Computed values

With DFT-PBEsol, we obtain for the band of the Si-O stretch of OH bonded to Hf and Si (mixed with the torsion of OH bonded to Si; 2 modes per cell) at the reacting site before the step Hf-O-H* + TiCl4 → Hf-O-TiCl3* + HCl (earlier: HfCl4 binds at O-H and loses Cl as HCl, then H2O replaces the grafted group's Cl with OH, releasing HCl (three times)) on SiO2(101) (α-cristobalite, 4.9 single silanols/nm²) (1.6 nm² cell) (remark: such values missed their lab check in r2SCAN+rVV10) an intensity-weighted mean harmonic frequency of 842 1/cm.